Computed values

* CH3SiNO [Pnma], P = 6 GPa: MACE-MPA-0+D3(BJ) (machine-learned potential) (remark: without LO-TO splitting) ω_max(Γ) 2441 cm⁻¹
* intermetallic Mo3Ir2Ni [P-6m2]: PBEsol (remark: without LO-TO splitting) ω_max(Γ) 252 cm⁻¹
* Al2 S1 Se1 [P-3m1]: LDA (remark: without LO-TO splitting) ω_max(Γ) 481 cm⁻¹
* Hg1 Pb1 S1 Se1 [P3m1]: PBEsol (remark: without LO-TO splitting) ω_max(Γ) 199 cm⁻¹